DFT results

## B2 Ga1 P3 [Imm2]
SevenNet-l3i5 (machine-learned potential) results
mean atomic volume: 13.8 Å3/atom

## In6 N1 P1 Sb4 [Pmm2], neutral vacant In site (Va_In) (next to 2 N), 24-atom simulation cell
GGA-PBEsol results
average DOS within approximately ±0.4 eV of the Fermi level: 0.312 states/eV per atom

## As1 Ba2 Mg1 Sb1, thin (100)-oriented layer, slab thickness of about 10 Å, surface indexed in the ordered cell
GGA-PBEsol results
ionization potential: 3.55 eV

## Rh1 Ru1(10-11) surface [P-3m1], 9.0 Å thick layer
HSE06 hybrid DFT results
theoretical band gap Eg: 0.00 eV

## Cu1 Ni2 Sn4(10-11) surface [R-3m], 3.6 Å thick layer
HSE06 hybrid DFT results
remark: doubtful: it includes the strain energy of another functional's geometry
surface energy: 0.82 J/m²

## Mg2Rh [Cmcm], neutral N interstitial, 36-atom cell
HSE12 results
average DOS within approximately ±0.4 eV of the Fermi level: 0.208 states/eV per atom

## Al1 Ba2 Pt2(11-20) surface [R-3m], 8.7 Å thick layer
MS0 results
remark: doubtful: it includes the strain energy of another functional's geometry
surface energy: 0.65 J/m²

## O2 Y1(010) surface [C2/m], 9.3 Å thick layer
HISS results
theoretical minimum vertical band gap: 4.580 eV

## Ag5 Pd3 [Cmmm], Au incorporated on the Ag sublattice (Au_Ag) (site 2 of 3), substitution level 1/20
r2SCAN meta-GGA results
energy of substitution: -0.18 eV

## HfWSi, (100) film, about 10 Å thick, with Ta for the outermost Hf
MGGAC results
WF: 3.60 eV

## Hf2 Mo2 V3 [C2/m]
HSE06 hybrid DFT results
remark: doubtful: this method may have relaxed the cell to another structure than the given one
mean atomic volume: 16.3 Å3/atom

## HfAu2Al [Fm-3m], Zn substituting for Au, 1 in 16
GGA-PBEsol results
average DOS within approximately ±0.4 eV of the Fermi level: 0.319 states/eV per atom

## Fe3 Ni2 Pt1(110) surface [P4/mmm], 5.5 Å thick layer
SevenNet-0 (machine-learned potential) results
surface energy: 1.85 J/m²

## rocksalt indium arsenide
r2SCAN meta-GGA results
average DOS within approximately ±0.4 eV of the Fermi level: 0.494 states/eV per atom

## HfZrAg2, (110) film, about 7 Å thick
GGA-PBEsol results
average DOS within approximately ±0.2 eV of the Fermi level: 0.868 states/eV per atom

## KNOF2 [Pnma], (100) surface, 6.9 Å film
HSE06 hybrid DFT results
ionization potential: 7.63 eV